Computed values

Task: estimate the EAM (force field) result for Pd<sub>7</sub>Co in Fm-3m.
Answer: Hill-averaged shear modulus G<sub>H</sub> 57.01 GPa, Young's modulus (Voigt–Reuss–Hill average) 156.3 GPa, elastic stiffness constant C<sub>11</sub> 245.9 GPa, elastic stiffness constant C<sub>12</sub> 179.8 GPa, elastic stiffness constant C<sub>44</sub> 82.13 GPa and polycrystalline Poisson's ratio ν (Hill average) 0.371

Q: What does DFT-r2SCAN give for Sc<sub>4</sub>PdAg<sub>3</sub> in P4/mmm?
A: The electronic density of states near the Fermi level (within about 0.2 eV) is 0.728 states/eV per atom.

Task: estimate the DFT-PBEsol result for Ba2MgSb2 in P-3m1.
Answer: electronic density of states near the Fermi level (within about 0.2 eV) 0.095 states/eV per atom

Task: estimate the PET-OMAD-S (machine-learned potential) result for W<sub>2</sub>MoAl in P4<sub>2</sub>/mmc.
Answer: lowest zone-center optical phonon frequency (negative if imaginary) 118.3 cm-1

Q: What does DFT-HSE06 give for RbCaAuS2 in Cmme?
A: The calculated direct band gap is 3.510 eV.

Q: What does MS-PBEl give for Sc<sub>2</sub>Pd<sub>2</sub>HgAu in Amm2?
A: The electronic density of states near the Fermi level (within about 0.2 eV) is 0.460 states/eV per atom.

Q: What does DFT-HSE06 give for ordered CdS<sub>0.25</sub>Se<sub>0.75</sub> in Pmn2<sub>1</sub>?
A: The cell volume per atom is 28.1 Å3/atom.

Q: What does DFT-r2SCAN give for CdBe<sub>4</sub>S<sub>2</sub>Se<sub>3</sub> in R3m?
A: The electron effective mass m* is 0.39 mₑ.

Q: What does DFT-r2SCAN give for LaCa<sub>4</sub>Mg in P4/mmm?
A: The direction-averaged Drude plasma frequency is 3.089 eV, the ab-plane unscreened plasma frequency is 3.325 eV, the Drude plasma energy ħω_p along the c axis is 2.551 eV, the mean ρ<sub>0</sub> × λ over crystal directions is 18.03 10⁻¹⁶ Ω m², the ρ<sub>0λ</sub> within the basal plane is 16.84 10⁻¹⁶ Ω m² and the ρ<sub>0λ</sub> along c is 20.99 10⁻¹⁶ Ω m².

Q: What does DFT-PBEsol give for BaSn<sub>2</sub>O<sub>3</sub> in C2/c (+2.25% [001]/[010] shear strain)?
A: The static dielectric constant ε<sub>0</sub> is 17.8.

Q: What does DFT-r2SCAN give for AgZn2AlS3O in Cm?
A: The electron effective mass m* is 0.23 mₑ.

Task: estimate the DFT-HSE06 result for Ti<sub>6</sub>Mo<sub>2</sub>CuNi<sub>3</sub> in I4mm.
Answer: formation energy per atom -0.19 eV/atom

Q: What does DFT-PBEsol give for VTi<sub>3</sub>C<sub>4</sub> in Cmmm?
A: The formation energy per atom is -0.84 eV/atom.

Q: What does DFT-PBEsol give for HfNbC in R3m (with the lattice vectors of TiNbC) (remark: without LO-TO splitting)?
A: The maximum zone-center phonon frequency (no LO-TO splitting) is 706 cm-1.

Task: estimate the DFT-r2SCAN result for LaYAgZn in P4mm.
Answer: cell volume per atom 25.0 Å3/atom

Q: What does Stillinger-Weber (force field) give for Hg2Cd2Se3Te in Pm (remark: without LO-TO splitting)?
A: The maximum zone-center phonon frequency (no LO-TO splitting) is 239 cm-1.

Task: estimate the DFT-PBEsol result for IrPS in P213 (+2.4% uniaxial strain along [001]).
Answer: cell volume per atom 15.1 Å3/atom

Task: estimate the PET-MAD-S 1.6 (machine-learned potential) result for In<sub>2</sub>AlP<sub>2</sub>Bi in P-3m1.
Answer: cell volume per atom 22.3 Å3/atom

Task: estimate the DFT-r2SCAN result for Sr<sub>2</sub>Cr<sub>3</sub>As<sub>2</sub>O<sub>2</sub> in I-4m2 (ε<sub>biax</sub> = -3% in the (001) plane).
Answer: cell volume per atom 16.6 Å3/atom

Q: What does DFT-PBEsol give for MgMn3SeTe3 in C2?
A: The largest local magnetic moment (spin contribution) is 4.147 μB.

Task: estimate the MACE-MPA-0 (machine-learned potential) result for CaH4O2BrCl in Cm (remark: doubtful).
Answer: formation energy per atom -1.62 eV/atom

Q: What does PET-OMat-S (machine-learned potential) give for In<sub>2</sub>Al<sub>3</sub>P<sub>4</sub>Sb in R3m (ε<sub>biax</sub> = +2% in the (11-20) plane) (remark: without LO-TO splitting)?
A: The maximum zone-center phonon frequency (no LO-TO splitting) is 408 cm-1.

Task: estimate the DFT-r2SCAN result for In2GaPSb2 in I-4m2.
Answer: formation energy per atom -0.25 eV/atom

Q: What does DFT (LDA) give for Cd<sub>2</sub>GeSe<sub>4</sub> in I-42m (ε<sub>biax</sub> = +2.4% in the (001) plane)?
A: The strain energy per atom is 2.284 meV per atom and the average in-plane stress (tensile positive) is 0.619 GPa.

Task: estimate the DFT-r2SCAN result for Ge<sub>9</sub>Sn<sub>5</sub> in R3m.
Answer: formation energy per atom 0.05 eV/atom

Task: estimate the rev-vdW-DF2 result for Ba6S5Te in C2/m.
Answer: lowest zone-center optical phonon frequency (negative if imaginary) 64.86 cm-1

Q: What does DFT-r2SCAN give for ScSbO<sub>4</sub> in Cmmm?
A: The electron effective mass m* is 0.37 mₑ.

Task: estimate the DFT-r2SCAN result for LaScSe<sub>2</sub> in P4/mmm.
Answer: ρ<sub>0λ</sub> within the basal plane 11.57 10⁻¹⁶ Ω m² and ρ<sub>0λ</sub> along c 10.90 10⁻¹⁶ Ω m²

Task: estimate the DFT-HSE06 result for K3P in P63/mmc (+2.4% biaxial strain in the (0001) plane).
Answer: calculated direct band gap 0.780 eV

Q: What does DFT-PBEsol give for VCu<sub>3</sub> in I4/mmm (with the lattice vectors of VNi<sub>3</sub>)?
A: The Drude plasma energy ħω_p along the c axis is 2.682 eV, the mean ρ<sub>0</sub> × λ over crystal directions is 9.948 10⁻¹⁶ Ω m², the ρ<sub>0λ</sub> within the basal plane is 8.525 10⁻¹⁶ Ω m² and the ρ<sub>0λ</sub> along c is 14.93 10⁻¹⁶ Ω m².

Q: What does AK13 give for Cs<sub>3</sub>AuC<sub>4</sub>N<sub>4</sub> in R3c?
A: The average ε<sub>∞</sub> is 2.376, the n<sub>∞</sub> (orientational average) is 1.541 and the linear birefringence (e-ray index minus o-ray index) is -0.003.

Q: What does DFT-r2SCAN give for ZrWIr<sub>6</sub> in P-6m2?
A: The ρ(300 K) is 11.0 uOhm cm.